InAlSb2 (space group Cm)
functional: r²SCAN+D3(BJ)
remark: doubtful
mean Fermi velocity: 9.195 10⁵ m/s

IrRuZrSc (space group F-43m)
functional: OFR2
remark: doubtful
mean Fermi velocity: 3.676 10⁵ m/s

Bi3Ba (space group Pm-3m)
functional: r²SCAN+SOC
remark: doubtful
mean Fermi velocity: 5.318 10⁵ m/s

Al2AgCo (space group P-3m1)
functional: GAM
remark: doubtful
mean Fermi velocity: 4.838 10⁵ m/s

CrB-type TaB
functional: BEEF-vdW
remark: doubtful
mean Fermi velocity: 6.030 10⁵ m/s

SrCu (space group R-3m)
functional: LDA
remark: doubtful
mean Fermi velocity: 4.424 10⁵ m/s

TaRhAl2 (space group P4/mmm)
functional: HSEsol
remark: doubtful
mean Fermi velocity: 6.307 10⁵ m/s

GaAu2Zr (space group Fm-3m)
functional: r²SCAN
mean Fermi velocity: 7.716 10⁵ m/s

Sr2Ca (space group I4/mmm)
functional: AM05
remark: doubtful
mean Fermi velocity: 3.095 10⁵ m/s

NiFe3 (space group Immm)
functional: PBEsol
mean Fermi velocity: 2.629 10⁵ m/s
spin polarisation near the Fermi level: -57.98 %
largest spin moment on one atom: 2.617 μB

NiYbC2 (space group Amm2)
functional: PBEsol
mean Fermi velocity: 0.432 10⁵ m/s
spin polarisation near the Fermi level: -33.63 %
largest spin moment on one atom: 0.104 μB

AuMgSr2 (space group P4/mmm)
functional: r²SCAN+SOC
remark: doubtful
mean Fermi velocity: 4.192 10⁵ m/s

alpha-Hf
functional: rSCAN
remark: doubtful
mean Fermi velocity: 4.259 10⁵ m/s

CaBa3 (space group P4/mmm)
functional: PBEsol
remark: doubtful
mean Fermi velocity: 2.175 10⁵ m/s

Ca2NiCu (space group R3m)
functional: HSE06
remark: doubtful
mean Fermi velocity: 6.558 10⁵ m/s

FeMoTa2 (space group Fm-3m)
functional: r²SCAN+rVV10
remark: doubtful
mean Fermi velocity: 3.941 10⁵ m/s

ZnRuZr2 (space group P4/mmm)
functional: HSE06
remark: doubtful
mean Fermi velocity: 4.277 10⁵ m/s

AlNb2Ta (space group P4/mmm)
functional: r²SCAN+SOC
remark: doubtful
mean Fermi velocity: 3.322 10⁵ m/s

InMg2N (space group R-3m)
functional: PBEsol
remark: doubtful
mean Fermi velocity: 5.549 10⁵ m/s

AlMo (space group Fd-3m)
functional: r²SCAN
remark: doubtful
mean Fermi velocity: 4.580 10⁵ m/s

ZrPo (space group P63/mmc)
functional: HSE03
remark: doubtful
mean Fermi velocity: 4.294 10⁵ m/s

TiIn (space group Pmma)
functional: PBEsol
remark: doubtful
mean Fermi velocity: 2.069 10⁵ m/s

L12 AgCu3 (space group Pm-3m)
functional: r²SCAN+rVV10
remark: doubtful
mean Fermi velocity: 8.984 10⁵ m/s

Pd2InAl (space group P4/mmm)
functional: r²SCAN
remark: doubtful
mean Fermi velocity: 8.591 10⁵ m/s